DFT results

monoclinic Al5GaBe2Si2N10 (space group #4) by r2SCAN with spin-orbit coupling → spin splitting at the valence edge in r2SCAN 5 meV, linear coefficient of the valence edge's spin splitting in r2SCAN 0.11 eV Å, share of Rashba's pattern in the valence edge's spins in r2SCAN 73 %, share of the valence edge's spins on one axis in r2SCAN 94 %, overall share of the valence edge's spins on one axis in r2SCAN 93 %